First-principles data

PBEsol on HSE06 geometries gives titanium incorporated on the zirconium sublattice adjacent to germanium incorporated on the zirconium sublattice in monoclinic zirconium dioxide (charge +1, spin 1/2, about C1 symmetry, nucleus: Ge with 5 O at 1.86 to 1.97 Å, part of the defect, 2.82 Å from the atom with the most spin) (remark: a lower, rearranged state exists; the isotropic part lacks core polarization) an isotropic ⁷³Ge hyperfine coupling a of 5.12 MHz and an axial ⁷³Ge hyperfine coupling b (A∥ = a + 2b) of 0.13 MHz.